Simulation summary

unsupported (10-10) nanosheet of 3 cation layers taken from the wurtzite polymorph of ZnO (P6_3mc), uncovered surfaces / r²SCAN+rVV10 (remark: not checked against measurements) / effective coordination number in cation layer 1 (counted from the surface, mean of both faces): 3.4 / effective coordination number in cation layer 2 (counted from the surface, mean of both faces): 4.0
a free-standing (100) film of 6 cation layers cut from monoclinic (P21/c) Hf0.5Zr0.5O2, Hf and Zr in alternate planes, with 2 × (O added as a peroxide) on each face per 27 Å² cell / r²SCAN+rVV10 (remark: not checked against measurements) / effective coordination number in cation layer 1 (counted from the surface, mean of both faces): 6.4 / effective coordination number in cation layer 2 (counted from the surface, mean of both faces): 6.6 / effective coordination number in cation layer 3 (counted from the surface, mean of both faces): 6.7
a free-standing (010) film of 6 cation layers cut from monoclinic (P21/c) HfO2, 2×1 cell, bare / r²SCAN+rVV10 (remark: not checked against measurements) / effective coordination number in cation layer 1 (counted from the surface, mean of both faces): 5.3 / effective coordination number in cation layer 2 (counted from the surface, mean of both faces): 6.5 / effective coordination number in cation layer 3 (counted from the surface, mean of both faces): 6.6
free-standing cubic (P-43m) ZrO2(111) slab with 3 cation layers, adsorbate-free, no symmetry breaking allowed / r²SCAN+rVV10 (remark: not checked against measurements; keeps its phase only while its symmetry is held) / effective coordination number in cation layer 1 (counted from the face with the higher vacuum level): 6.5 / effective coordination number in cation layer 2 (counted from the face with the higher vacuum level): 7.5 / effective coordination number in cation layer 3 (counted from the face with the higher vacuum level): 6.4
free-standing (100) film of 7 cation layers cut from body-centred tetragonal (P42/mnm) AlN, indexing cell: 5.3 × 5.3 × 3.1 Å, adsorbates: none / r²SCAN+rVV10 (remark: not checked against measurements) / effective coordination number in cation layer 1 (counted from the surface, mean of both faces): 3.4 / effective coordination number in cation layer 2 (counted from the surface, mean of both faces): 3.9 / effective coordination number in cation layer 3 (counted from the surface, mean of both faces): 4.0 / effective coordination number in cation layer 4 (counted from the surface, mean of both faces): 4.0
free-standing (0001) film of 4 cation layers cut from hexagonal (P-3m1) La2O3, 7 H2O adsorbed per side per 53 Å², (2×2) surface unit cell, indices of the 3.9 × 3.9 × 6.1 Å bulk cell / r²SCAN+rVV10 (remark: not checked against measurements; the film left that phase as it relaxed, and what it became depends on the search; the phase may yet survive in DFT) / effective coordination number in cation layer 1 (counted from the surface, mean of both faces): 6.9 / effective coordination number in cation layer 2 (counted from the surface, mean of both faces): 6.4
free-standing (112)-oriented anatase TiO2 film (I41/amd, 8 cation layers thick), uncovered surfaces / r²SCAN+rVV10 (remark: not checked against measurements) / effective coordination number in cation layer 1 (counted from the surface, mean of both faces): 4.2 / effective coordination number in cation layer 2 (counted from the surface, mean of both faces): 5.9 / effective coordination number in cation layer 3 (counted from the surface, mean of both faces): 6.0 / effective coordination number in cation layer 4 (counted from the surface, mean of both faces): 6.0
isolated GaN(100) slab of 5 cation planes built from the B1 (Fm-3m) phase, uncovered surfaces / r²SCAN+rVV10 (remark: not checked against measurements) / effective coordination number in cation layer 1 (counted from the surface, mean of both faces): 5.0 / effective coordination number in cation layer 2 (counted from the surface, mean of both faces): 6.0 / effective coordination number in cation layer 3 (counted from the surface, mean of both faces): 6.0